DFT results

hexagonal SiAs<sub>2</sub>O<sub>7</sub> [#176] by mTASK -> m<sub>e</sub>* 0.65 m_0
cubic Ge<sub>2</sub>TiSnO<sub>6</sub> [#225] by mBJ -> m<sub>e</sub>* 0.36 m_0
cubic ordered ZrRhSb<sub>0.25</sub>As<sub>0.75</sub> [#215], -1.5% uniaxial deformation along [001] by r2SCAN meta-GGA (remark: doubtful) -> m<sub>e</sub>* 0.35 m_0
TlHF2 [R-3m] by r2SCAN meta-GGA -> m<sub>e</sub>* 0.58 m_0
rhombohedral thallous oxide [#166], -0.75% uniaxial deformation along [11-20] by DFT-LDA (remark: doubtful: the gap is so narrow that the bands may be inverted) -> m<sub>e</sub>* 0.10 m_0
hexagonal aurous cyanide [#183] by r2SCAN+D3(BJ) -> m<sub>e</sub>* 0.21 m_0
tetragonal Ba<sub>2</sub>GaNbO<sub>6</sub> [#123] by DFT-LDA (remark: doubtful) -> m<sub>e</sub>* 0.41 m_0
CaZrSe3 [Pnma], on the lattice of SrZrSe3 by GLLB-SC -> m<sub>e</sub>* 0.64 m_0
orthorhombic Rb<sub>2</sub>SiAsP [#46] by LAK -> m<sub>e</sub>* 0.64 m_0
monoclinic PbCdSe<sub>2</sub> [#12] by r2SCAN meta-GGA -> m<sub>e</sub>* 0.15 m_0
Rb3KCu2P2 [Pm] by DFT (PBEsol) -> m<sub>e</sub>* 0.40 m_0
orthorhombic Ba<sub>2</sub>HfSTe<sub>2</sub>Se [#71] by r2SCAN meta-GGA -> m<sub>e</sub>* 0.27 m_0
monoclinic niobium oxydiiodide [#12] by rev-vdW-DF2 (remark: doubtful) -> m<sub>e</sub>* 0.49 m_0
trigonal ordered In<sub>0.125</sub>Ga<sub>0.375</sub>Al<sub>0.5</sub>N [#156], at a pressure of 12 GPa by HSE06 hybrid DFT -> m<sub>e</sub>* 0.43 m_0
rhombohedral Na<sub>2</sub>AgTlF<sub>6</sub> [#146], -2% isotropic strain within the (11-20) plane by HSE06 hybrid DFT -> m<sub>e</sub>* 0.60 m_0
tetragonal ordered Al<sub>2</sub>Sn<sub>0.5</sub>Ge<sub>0.5</sub>Te [#82] by DFT (PBEsol) -> m<sub>e</sub>* 0.15 m_0
cubic MgZrRhIn [#216] by DFT-LDA -> m<sub>e</sub>* 0.71 m_0
monoclinic SrTa<sub>2</sub>V<sub>2</sub>O<sub>11</sub> [#8] by DFT (PBEsol) -> m<sub>e</sub>* 1.00 m_0
rhombohedral CsRbSn<sub>2</sub>O<sub>3</sub> [#166], shear strain of +1.2% between the [1-100] and [0001] directions by DFT (PBEsol) -> m<sub>e</sub>* 0.28 m_0
triclinic Rb<sub>2</sub>Sb<sub>2</sub>OSe<sub>3</sub> [#1] by mTASK (remark: doubtful) -> m<sub>e</sub>* 1.02 m_0
orthorhombic CFN [#44], at a pressure of 1 GPa by DFT-LDA -> m<sub>e</sub>* 0.84 m_0
orthorhombic RbAu<sub>2</sub>As [#63] by HLE16 -> m<sub>e</sub>* 0.20 m_0
3R β-CuCNS, +0.8% uniaxial deformation along [11-20] by HSE06 hybrid DFT -> m<sub>e</sub>* 0.51 m_0
monoclinic V<sub>2</sub>OH<sub>2</sub>F<sub>2</sub> [#15], shear strain of +3.6% between the [010] and [001] directions by DFT (PBEsol) (remark: doubtful) -> m<sub>e</sub>* 2.14 m_0
orthorhombic ordered Mg<sub>0.5</sub>Zn<sub>0.5</sub>S [#26], -2.4% uniaxial deformation along [010] by DFT (PBEsol) -> m<sub>e</sub>* 0.22 m_0
CdHfSi2O7 [C2] by LAK -> m<sub>e</sub>* 0.50 m_0
monoclinic C<sub>10</sub>H<sub>8</sub>I<sub>2</sub>N<sub>2</sub>Pt [#15], at a pressure of 1.5 GPa by r2SCAN+D3(BJ) (remark: doubtful) -> m<sub>e</sub>* 2.56 m_0
orthorhombic ordered ZnSn<sub>0.5</sub>Ge<sub>0.5</sub>N<sub>2</sub> [#31] by DFT (PBEsol) -> m<sub>e</sub>* 0.10 m_0
Sr2OTe [P4/nmm], at 8 GPa by DFT-LDA -> m<sub>e</sub>* 0.28 m_0
rhombohedral In<sub>2</sub>Al<sub>5</sub>As<sub>4</sub>P<sub>3</sub> [#160], at a pressure of 2 GPa by DFT (PBEsol) -> m<sub>e</sub>* 0.34 m_0
hexagonal Te<sub>2</sub>Se [#186], +3% uniaxial deformation along [0001] by rev-vdW-DF2 -> m<sub>e</sub>* 0.09 m_0
rhombohedral C<sub>3</sub>I<sub>3</sub>Sb<sub>3</sub> [#167], at a pressure of 3 GPa by DFT-LDA -> m<sub>e</sub>* 0.42 m_0